First-principles data

## O vacancy with 2 added H atoms near the monoclinic HfO2(001)/amorphous SiO2 interface, defect depth 1.5 Å from interface 1, host m-HfO2
HSE06 results
remark: one site in one model; a lower state of another sort isn't counted; not checked against measurements
binding energy (positive if bound) relative to 2 separate atoms of interstitial H 4.7 Å into the monoclinic HfO2 (Fermi level at mid-gap of monoclinic HfO2): 1.97 eV